Simulation summary

mercury(II) oxide (HgO) in P3₂21, #154, (10-10)-plane biaxial strain: +1.5%
functional: HSE06+D3
remark: doubtful
hole mass (harmonic mean over directions): 1.682 m_e